First-principles data

| Compound | Symmetry | Theory | Result |
|---|---|---|---|
| rock-salt RbF | Fm-3m | r²SCAN | Fröhlich α_e 4.54; Fröhlich polaron binding energy for electrons 164.0 meV; hole Fröhlich coupling constant α 13.99; average LO phonon energy 34 meV; ε_∞ (polaron model input) 2.04; ε_static (polaron model input) 6.1 |
| scheelite-type PbMoO₄ | - | r²SCAN | Fröhlich α_e 4.32; Fröhlich polaron binding energy for electrons 167.5 meV; hole Fröhlich coupling constant α 4.40; E_b of the large hole polaron 171.9 meV; ε_∞ (polaron model input) 4.91; ε_static (polaron model input) 28.4 |
| BiPdNbO5 | Pm | r²SCAN+rVV10 | Fröhlich α_e 1.42; Fröhlich polaron binding energy for electrons 84.8 meV; hole Fröhlich coupling constant α 2.97; E_b of the large hole polaron 184.1 meV; average LO phonon energy 57 meV; ε_static (polaron model input) 22.2 |
| Li2CdTeI2 | Imm2 | r²SCAN+rVV10 | Fröhlich α_e 1.15; Fröhlich polaron binding energy for electrons 29.4 meV; hole Fröhlich coupling constant α 2.28; E_b of the large hole polaron 58.3 meV; average LO phonon energy 25 meV; ε_static (polaron model input) 6.4 |
| ZnGeO₃ ilmenite | - | r²SCAN | Fröhlich α_e 1.28; Fröhlich polaron binding energy for electrons 92.5 meV; hole Fröhlich coupling constant α 4.25; E_b of the large hole polaron 326.9 meV; ε_∞ (polaron model input) 4.01; ε_static (polaron model input) 14.1 |
| InGaTeO6 | P312 | r²SCAN | Fröhlich α_e 1.20; Fröhlich polaron binding energy for electrons 80.7 meV; hole Fröhlich coupling constant α 5.81; average LO phonon energy 66 meV; ε_∞ (polaron model input) 3.98; ε_static (polaron model input) 11.3 |
| hexagonal InGaO₃ | - | r²SCAN | Fröhlich α_e 1.05; Fröhlich polaron binding energy for electrons 74.7 meV; hole Fröhlich coupling constant α 3.40; E_b of the large hole polaron 253.6 meV; average LO phonon energy 70 meV; ε_∞ (polaron model input) 4.09 |
| Rb₅BrF₄ | R3̄m | r²SCAN | Fröhlich α_e 4.36; Fröhlich polaron binding energy for electrons 135.1 meV; hole Fröhlich coupling constant α 12.60; average LO phonon energy 29 meV; ε_∞ (polaron model input) 2.19; ε_static (polaron model input) 6.2 |
| KSrP | Pnma | r²SCAN | Fröhlich α_e 1.14; Fröhlich polaron binding energy for electrons 32.5 meV; hole Fröhlich coupling constant α 2.81; E_b of the large hole polaron 82.4 meV; average LO phonon energy 28 meV; ε_∞ (polaron model input) 5.33 |
| Y₂Se₂S | Cmcm | r²SCAN+rVV10 | Fröhlich α_e 1.28; Fröhlich polaron binding energy for electrons 39.5 meV; hole Fröhlich coupling constant α 1.27; E_b of the large hole polaron 39.8 meV; average LO phonon energy 30 meV; ε_static (polaron model input) 17.5 |
| Lu₂MgSe₄ | P2/m | r²SCAN+rVV10 | Fröhlich α_e 1.41; Fröhlich polaron binding energy for electrons 40.8 meV; hole Fröhlich coupling constant α 1.70; E_b of the large hole polaron 49.2 meV; average LO phonon energy 28 meV; ε_static (polaron model input) 16.7 |
| SrGeN₂ | I4̄2d | r²SCAN | Fröhlich α_e 1.05; Fröhlich polaron binding energy for electrons 62.0 meV; hole Fröhlich coupling constant α 2.37; E_b of the large hole polaron 146.4 meV; ε_∞ (polaron model input) 5.28; ε_static (polaron model input) 14.4 |
| LuBi₂AuO₄ | P4/mmm | r²SCAN | Fröhlich α_e 1.07; Fröhlich polaron binding energy for electrons 39.2 meV; hole Fröhlich coupling constant α 0.93; E_b of the large hole polaron 34.6 meV; average LO phonon energy 36 meV; ε_∞ (polaron model input) 9.11 |
| NaBrF₄ | I4/mcm | r²SCAN | Fröhlich α_e 5.22; Fröhlich polaron binding energy for electrons 252.6 meV; hole Fröhlich coupling constant α 16.06; average LO phonon energy 45 meV; ε_∞ (polaron model input) 2.45; ε_static (polaron model input) 7.7 |
| NaSrP | P4/nmm | r²SCAN | Fröhlich α_e 1.18; Fröhlich polaron binding energy for electrons 38.4 meV; hole Fröhlich coupling constant α 1.48; E_b of the large hole polaron 48.3 meV; average LO phonon energy 32 meV; ε_∞ (polaron model input) 6.75 |
| Pd₂TiTe₂ | I4̄2d | r²SCAN+rVV10 | Fröhlich α_e 0.10; Fröhlich polaron binding energy for electrons 2.8 meV; electron large-polaron effective mass 0.607 m_e; hole Fröhlich coupling constant α 0.12; E_b of the large hole polaron 3.4 meV; Fröhlich polaron mass for holes 1.036 m_e |